Calculated properties

We ran HSE03 on Sr2PbBaHF7 in Pm, #6 (remark: doubtful: it includes the strain energy of another functional's geometry) and found that its energy of mixing from Sr3BaHF7 and Pb3BaHF7 in the Amm2 structure is -12.50 meV/atom.